Computed values

Crystal & System & Method & Remark & Result \\
\hline
SiO$_2$(101) (α-cristobalite) with 2.4 trimethylsiloxy groups and 2.4 OH per nm² & reaction O-H* + ZnEt2 → O-ZnEt* + C2H6 (first ligand exchange), lateral cell size 1.63 nm² & r²SCAN+rVV10 & - & highest occupied level of the slab (after the step, with any gaseous product gone, relative to vacuum) -6.48 eV; lowest unoccupied level of the slab (after the step, with any gaseous product gone, relative to vacuum) -0.92 eV; change in the cell's outward dipole (after the step, with any gaseous product gone, from the surface before the step) 0.15 e Å \\
amorphous Si3N4 with 4.3 NH2 and 4.3 NH per nm² & etch step (*N)SiF3 + HF(g) → *NH + SiF4(g) (HF breaking the last Si-N back bond, with a neighbouring group of the surface as the proton's relay; once the site has reacted with 2 HF), at the Si that starts bonded to F at 1.58, F at 1.58, F at 1.58 and N at 1.67 Å, whose 1.67 Å bond breaks, 1.16 nm² cell & r²SCAN+rVV10 & its edge-sharing tetrahedra may be unusually reactive; one patch of a glass that a learned potential made; one site of one small amorphous model; the surface is metastable, as it has a lower form & highest occupied level of the slab (after the step, with any gaseous product gone, relative to vacuum) -4.49 eV; lowest unoccupied level of the slab (after the step, with any gaseous product gone, relative to vacuum) -0.84 eV; change in the cell's outward dipole (after the step, with any gaseous product gone, from the surface before the step) 0.41 e Å \\
α-Al$_2$O$_3$(0001) hydroxylated to 15.3 bridging OH/nm² & reaction O-H* + (O)2TaCl3* → (O)3TaCl2* + HCl (later ligand exchange; following O-H* + TaCl5 → O-TaCl4* + HCl and then O-H* + O-TaCl4* → (O)2TaCl3* + HCl; the grafted Ta is bonded to two O and one OH of the surface), lateral cell size 1.37 nm² & r²SCAN+rVV10 & - & highest occupied level of the slab (before the step, relative to vacuum) -6.95 eV; lowest unoccupied level of the slab (before the step, relative to vacuum) -3.16 eV; highest occupied level of the slab (after the step, with any gaseous product gone, relative to vacuum) -6.91 eV; lowest unoccupied level of the slab (after the step, with any gaseous product gone, relative to vacuum) -2.76 eV \\
(110) surface of silicon with every outermost atom terminated by a single hydrogen atom & etch step (*Si)(*SiH)2Si• + CH3Cl(g) → (*Si)(*SiH)2SiCl + CH3(g) (the dangling bond taking Cl from CH3Cl), 1.25 nm² slab model & r²SCAN+rVV10 & its k-points omit Γ, so the gap may be too wide & highest occupied level of the slab (before the step, relative to vacuum) -5.07 eV; lowest unoccupied level of the slab (before the step, relative to vacuum) -3.87 eV; highest occupied level of the slab (after the step, with any gaseous product gone, relative to vacuum) -5.47 eV \\